In3Ga2Al2N7 (I-4m2) by PET-OMAD-S (machine-learned potential) -> enthalpy of formation -0.55 eV per atom
MgCd2PbSSe3 (Pm) by DFT (PBEsol) -> enthalpy of formation -0.65 eV per atom
LaLiO2 (P6_3/mmc) by HSE06 hybrid DFT -> enthalpy of formation -2.87 eV per atom
Zr2SbS (R3m) by OFR2 -> enthalpy of formation -1.19 eV per atom
LaYGaZn (F-43m) by DFT-LDA -> enthalpy of formation -0.46 eV per atom
Ir3WO8 (Immm) by optB86b-vdW (remark: doubtful: it includes the strain energy of another functional's geometry) -> enthalpy of formation -1.26 eV per atom
LiGeNO (R3m) by RPA@r2SCAN -> enthalpy of formation -1.28 eV per atom
MgLa2SiO6 (I4/m) by DFT (PBEsol) -> enthalpy of formation -3.26 eV per atom
Fr3LaF6 (I4/m) by BEEF-vdW -> enthalpy of formation -3.39 eV per atom
InGa3As2Sb2 (Amm2) by AM05 (remark: doubtful: it includes the strain energy of another functional's geometry) -> enthalpy of formation -0.17 eV per atom
Mg2SiGeN4 (Pc) by r2SCAN+D3(BJ) (remark: doubtful: it includes the strain energy of another functional's geometry) -> enthalpy of formation -1.11 eV per atom
Ba2ZrHfO6 (P4/mmm) by HSE06 hybrid DFT -> enthalpy of formation -3.44 eV per atom
NaAg2BiCl6 (R3) by DFT-LDA -> enthalpy of formation -1.15 eV per atom
HgZnPb2As4 (I-4) by AM05 (remark: doubtful: it includes the strain energy of another functional's geometry) -> enthalpy of formation 0.07 eV per atom
Ti2VRh9 (P-3m1) by HSE06 hybrid DFT -> enthalpy of formation -0.71 eV per atom
Cu2HgSnSe2Te2 (C2) by r2SCAN+SOC (remark: doubtful: it includes the strain energy of another functional's geometry) -> enthalpy of formation -0.26 eV per atom